Simulation summary

| compound | space group | case | method | result |
|---|---|---|---|---|
| monoclinic Zn2CdSTe2 | Cm | - | MACE-MPA-0 (machine-learned potential) | bulk elastic modulus 45 GPa |
| Fe2Co4GePb | P4/mmm | - | GGA-PBEsol | crystal density 10.62 g/cm³; mean NN distance 2.472 Å; a-axis lattice constant 3.931 Å; lattice constant c 6.345 Å; average Pb-site bond length (8 nearest neighbors) 2.645 Å |
| orthorhombic Pd5Pt5Ba2 | Cmmm | biaxially strained by -1.5% in the (001) plane | GGA-PBEsol | distance from Pd to its farthest first-shell neighbor 2.710 Å; strain component in the direction normal to (001) 1.136 % |
| tetragonal In2PSb | P-4m2 | - | GGA-PBE | bulk elastic modulus 46 GPa |